First-principles data

| Compound | Space group | Case | Functional | Remark | Surface energy per unit area [J/m²] |
|---|---|---|---|---|---|
| (051)-oriented HfTi2Co4Sn2Sb surface | #44 | - | PBEsol | - | 1.98 |
| cyclododecasulfur (S) | - | (101) slab | r2SCAN+rVV10 | - | 0.12 |
| Cu2OsRe3S8 | I-42m | (001) surface | r2SCAN | - | 0.60 |
| (10-11)-oriented CrSi2-type NbGe2 surface | - | - | r2SCAN | - | 1.47 |
| FePTe | P21/c | (31-1) surface, no spin | r2SCAN | - | 1.14 |
| (111)-oriented Tl3CuTeSe surface | #199 | - | r2SCAN+rVV10 | perhaps lowered by a distortion | 0.20 |
| (10-12)-oriented SrCO3 surface | #194 | - | r2SCAN | - | 0.45 |
| (10-17)-oriented Nb2Mn3Be surface | #166 | no spin | PBEsol | - | 3.25 |